When the reactant complex of the gas-phase addition MoO2(acac)2 + BH3 → MoH(O)(BH2O)(acac)2 (singlet; acac: acetylacetonate) is calculated with ωB97M-V//ωB97X-D3(BJ) (remark: not checked against measurements), the enthalpy at 298 K relative to the separated reactants is -75.2 kJ/mol.

We ran ωB97M-V//ωB97X-D3(BJ) on an intermediate of the gas-phase silylation Pt(acac)2 + SiH2Cl2 → Pt(SiHCl2)(acac) + Hacac (singlet, whose only reacting bonds are the old Pt-O and the new Pt-Si; Hacac: acetylacetone (enol), acac: acetylacetonate) (remark: not checked against measurements) and found that its enthalpy at 298 K relative to the separated reactants is -54.1 kJ/mol.

We ran PW6B95-D3(BJ)//ωB97X-D3(BJ) on the entrance-channel complex for gas-phase formation of Ta(GeH2Cl)(CH3)3Cl from Ta(CH3)3Cl2 and GeH2 by insertion (spin multiplicity 1) (remark: not checked against measurements) and found that its enthalpy at 298 K relative to the separated reactants is -119.7 kJ/mol.

When an intermediate complex in the gas-phase protolytic reaction between MoOCl3 and N2H4 forming MoO(NH2NH)Cl2 and HCl (doublet, whose only reacting bonds are the old H-N and the new Mo-N, off the path) is calculated with r2SCAN-D4//ωB97X-D3(BJ) (remark: not checked against measurements), the enthalpy at 298 K relative to the separated reactants is -44.6 kJ/mol.